{"formula": "rhombohedral Ba2BiSbO6", "xc": "DFT (r2SCAN)", "splitting of the top two valence bands [eV]": 1.08}
{"formula": "Ac(HF)(BF4)2F", "sg": "P2_1/m", "xc": "DFT (r2SCAN)", "splitting of the top two valence bands [eV]": 0.06}
{"formula": "KHgScF6", "sg": "P-31c", "xc": "DFT (r2SCAN)", "splitting of the top two valence bands [eV]": 0.00}
{"formula": "Dy2SiAt2", "sg": "R-3m", "xc": "r2SCAN+rVV10", "splitting of the top two valence bands [eV]": 0.00}
{"formula": "C11H11N5O5", "sg": "P-1", "xc": "r2SCAN+rVV10", "splitting of the top two valence bands [eV]": 0.25}
{"formula": "YCuSe2", "sg": "P-42_1m", "xc": "DFT (r2SCAN)", "splitting of the top two valence bands [eV]": 0.00}
{"formula": "Fr2TlScBr6", "sg": "Fm-3m", "xc": "r2SCAN+rVV10", "splitting of the top two valence bands [eV]": 0.65}
{"formula": "C16H13BrOS", "sg": "Cc", "xc": "r2SCAN+rVV10", "splitting of the top two valence bands [eV]": 0.16}
{"formula": "FrRb4F5", "sg": "C2/m", "xc": "DFT (r2SCAN)", "splitting of the top two valence bands [eV]": 0.00}
{"formula": "KVO2(IO3)2·H2O", "sg": "P2_12_12_1", "xc": "DFT (r2SCAN)", "splitting of the top two valence bands [eV]": 0.00}
{"formula": "C16H13NO3S", "sg": "P-1", "xc": "r2SCAN+rVV10", "splitting of the top two valence bands [eV]": 0.11}
{"formula": "IrSe2F", "sg": "R3m", "xc": "r2SCAN+rVV10", "splitting of the top two valence bands [eV]": 0.04}
{"formula": "Cs2KSn2F7", "sg": "C2/m", "xc": "DFT (r2SCAN)", "splitting of the top two valence bands [eV]": 0.26}
{"formula": "C7H9AuN4S2", "sg": "P-1", "xc": "r2SCAN+rVV10", "splitting of the top two valence bands [eV]": 0.77}
{"formula": "Zn3Se2S", "sg": "Cc", "xc": "DFT (r2SCAN)", "splitting of the top two valence bands [eV]": 0.00}
{"formula": "InOF", "sg": "Pbcm", "xc": "DFT (r2SCAN)", "splitting of the top two valence bands [eV]": 0.00}
{"formula": "RbSO2F", "sg": "P2_1/m", "xc": "DFT (r2SCAN)", "splitting of the top two valence bands [eV]": 0.00}
{"formula": "LiSr2LaTe4", "sg": "P2/m", "xc": "r2SCAN+rVV10", "splitting of the top two valence bands [eV]": 0.01}
{"formula": "KSrAsO4·8H2O", "sg": "I4_1md", "xc": "DFT (r2SCAN)", "splitting of the top two valence bands [eV]": 0.00}
{"formula": "Na2Sr5Cl12", "sg": "C2/m", "xc": "r2SCAN+rVV10", "splitting of the top two valence bands [eV]": 0.02}
{"formula": "Ca7TaSi2N9", "sg": "P2_1/m", "xc": "DFT (r2SCAN)", "splitting of the top two valence bands [eV]": 0.01}
{"formula": "TlSmSiSe4", "sg": "P21/m", "xc": "r2SCAN+rVV10", "splitting of the top two valence bands [eV]": 0.19}
{"formula": "BaGa2Se4", "sg": "Cccm", "xc": "r2SCAN+rVV10", "splitting of the top two valence bands [eV]": 0.00}
{"formula": "CsTl2AgCl4", "sg": "Cmcm", "xc": "r2SCAN+rVV10", "splitting of the top two valence bands [eV]": 0.12}